Q: What does scalar-relativistic r2SCAN give for an isolated neutral Co–Rh atom pair (for the lowest state found, signed by the polarity of the rhodium end)?
A: The dipole moment at R = 1.3 Å is 1.07 D, the dipole moment at R = 1.4 Å is 0.84 D, the dipole moment at R = 1.5 Å is 0.74 D, the dipole moment at R = 1.6 Å is 0.35 D, the dipole moment at R = 1.8 Å is 0.38 D and the dipole moment at R = 2 Å is 0.37 D.

Q: What does scalar-relativistic r2SCAN give for an isolated neutral Co–Ge atom pair (for the lowest state found, signed by the polarity of the germanium end)?
A: The dipole moment at R = 0.25 Å is -2.41 D, the dipole moment at R = 0.3 Å is -0.69 D, the dipole moment at R = 0.35 Å is 0.36 D, the dipole moment at R = 0.4 Å is 0.70 D, the dipole moment at R = 0.45 Å is 0.90 D and the dipole moment at R = 0.5 Å is 1.07 D.

Q: What does ωB97M-V without VV10//ωB97X-D3(BJ) give for gaseous Al(OMe)3 (name: trimethoxoaluminium)?
A: The total dipole moment is 0.03 D.

Q: What does ωB97M-V without VV10//ωB97X-D3(BJ) give for gaseous IrCp(CO)2 (name: dicarbonyl(cyclopentadienyl)iridium)?
A: The total dipole moment is 3.60 D.

Task: estimate the rev-vdW-DF2 result for gaseous W(C6H9N2O)2O2 (C6H9N2O has SMILES CC(C)([O-])n1cccn1) (from the crystal with space group Cc, 2 formula units per primitive cell, hypothetical packing copied from the Mo analogue).
Answer: total dipole moment 8.40 D, mean W-O bond length 1.860 Å and mean W-N bond length 2.348 Å

Q: What does rev-vdW-DF2 give for gaseous C4H9F3Ge (SMILES [CH3][Ge]([CH3])([CH3])[C](F)(F)F) (from the crystal with space group P21/m, 2 formula units per primitive cell, hypothetical packing copied from the Si analogue)?
A: The total dipole moment is 3.32 D, the lowest harmonic vibrational wavenumber is 31 cm^-1 and the mean Ge-C bond length is 1.970 Å.

Task: estimate the ωB97M-V without VV10//ωB97X-D3(BJ) result for gaseous Ir(thd)(CO) (name: carbonyl(2,2,6,6-tetramethyl-3,5-heptanedionato)iridium).
Answer: total dipole moment 4.32 D

Q: What does ωB97M-V without VV10//ωB97X-D3(BJ) give for gaseous Ru(CO)3(N2) (name: tricarbonyl(dinitrogen)ruthenium)?
A: The total dipole moment is 2.30 D.

Q: What does PBE0-D3(BJ) give for gaseous BH3(PMe3)?
A: The total dipole moment is 5.17 D, the E_HOMO is -7.89 eV, the calculated E_gap (HOMO-LUMO) is 7.45 eV, the ZPVE is 377.0 kJ/mol, the standard-state entropy at 298 K is 359 J/(mol K) and the harmonic frequency of the mode with the highest IR intensity is 2496 cm^-1.

Q: What does scalar-relativistic r2SCAN give for an isolated pair of neutral B and Ca atoms (lowest electronic state found, positive if the Ca end is positive)?
A: The dipole moment at R = 1.4 Å is 7.01 D, the dipole moment at R = 1.5 Å is 7.23 D, the dipole moment at R = 1.6 Å is 7.51 D, the dipole moment at R = 1.8 Å is 3.75 D, the dipole moment at R = 2 Å is 4.43 D and the dipole moment at R = 2.2 Å is 5.00 D.

Task: estimate the PBE0-D3(BJ) result for gaseous [GaMeCl2]2.
Answer: total dipole moment 1.02 D, E_HOMO -8.68 eV, calculated E_gap (HOMO-LUMO) 7.71 eV, ZPVE 206.4 kJ/mol, standard-state entropy at 298 K 514 J/(mol K) and harmonic frequency of the mode with the highest IR intensity 263 cm^-1

Q: What does PBE0-D3(BJ) give for gaseous WF3?
A: The permanent electric dipole moment is 0.00 D, the E_HOMO is -6.55 eV, the calculated ΔE_HOMO-LUMO is 3.79 eV, the zero-point vibrational energy is 15.3 kJ/mol and the Sm° (T = 298 K) is 318 J/(mol K).

Task: estimate the PBE0-D3(BJ) result for gaseous GaMe2(NEtMe).
Answer: total dipole moment 0.09 D, E_HOMO -5.98 eV, calculated E_gap (HOMO-LUMO) 5.65 eV, ZPVE 477.7 kJ/mol, standard-state entropy at 298 K 449 J/(mol K) and harmonic frequency of the mode with the highest IR intensity 2974 cm^-1

Task: estimate the PBE0-D3(BJ) result for gaseous PCl2(NHtBu).
Answer: total dipole moment 3.58 D, E_HOMO -7.40 eV, calculated E_gap (HOMO-LUMO) 6.58 eV, ZPVE 374.6 kJ/mol, standard-state entropy at 298 K 428 J/(mol K) and harmonic frequency of the mode with the highest IR intensity 1257 cm^-1

Q: What does ωB97M-V without VV10//ωB97X-D3(BJ) give for gaseous Sn(vinyl)3 (name: trivinyltin)?
A: The total dipole moment is 0.31 D.

Task: estimate the ωB97X-D3(BJ) result for gaseous BCl2SiHCl2.
Answer: permanent dipole moment 1.08 D

Q: What does ωB97X-D3(BJ) give for gaseous Hf(SiH3)I3?
A: The permanent dipole moment is 1.05 D.

Task: estimate the PBE0-D3(BJ) result for gaseous Cr(CO)3 (remark: a ground state's spin is unsure).
Answer: total dipole moment 0.92 D, E_HOMO -5.12 eV, calculated E_gap (HOMO-LUMO) 2.23 eV, ZPVE 58.4 kJ/mol, standard-state entropy at 298 K 387 J/(mol K) and harmonic frequency of the mode with the highest IR intensity 2066 cm^-1

Task: estimate the scalar-relativistic r2SCAN result for an isolated neutral Be–F atom pair (for the lowest state found, signed by the polarity of the fluorine end).
Answer: dipole moment at R = 0.6 Å 1.69 D, dipole moment at R = 0.7 Å 1.06 D, dipole moment at R = 0.8 Å 0.77 D, dipole moment at R = 0.9 Å 0.49 D, dipole moment at R = 1 Å 0.19 D and dipole moment at R = 1.1 Å -0.15 D

Task: estimate the PBE0-D3(BJ) result for gaseous GeMe3.
Answer: total dipole moment 0.63 D, E_HOMO -5.24 eV, calculated E_gap (HOMO-LUMO) 3.33 eV, ZPVE 285.1 kJ/mol, standard-state entropy at 298 K 354 J/(mol K) and harmonic frequency of the mode with the highest IR intensity 840 cm^-1

Task: estimate the PBE0-D3(BJ) result for gaseous Cu(nacnac)(vtms) (nacnac: N,N'-dimethyl-2,4-pentanediiminato, vtms: vinyltrimethylsilane).
Answer: total dipole moment 0.16 D, E_HOMO -5.13 eV, calculated E_gap (HOMO-LUMO) 4.79 eV, ZPVE 918.7 kJ/mol, standard-state entropy at 298 K 639 J/(mol K) and harmonic frequency of the mode with the highest IR intensity 1543 cm^-1

Task: estimate the rev-vdW-DF2 result for gaseous Hf(C6H10NO2)2(OtBu)2 (C6H10NO2 has SMILES CC([O-])=CC(=O)N(C)C) (from the crystal with space group C2/c, 2 formula units per primitive cell, hypothetical packing copied from the Ti analogue).
Answer: total dipole moment 8.87 D and mean Hf-O bond length 2.076 Å

Task: estimate the ωB97M-V without VV10//ωB97X-D3(BJ) result for gaseous BMe3(NCMe) (name: (acetonitrile)trimethylboron).
Answer: total dipole moment 7.33 D

Q: What does ωB97X-D3(BJ) give for gaseous SiI(CH3)2(N(CH3)2)?
A: The permanent dipole moment is 2.62 D.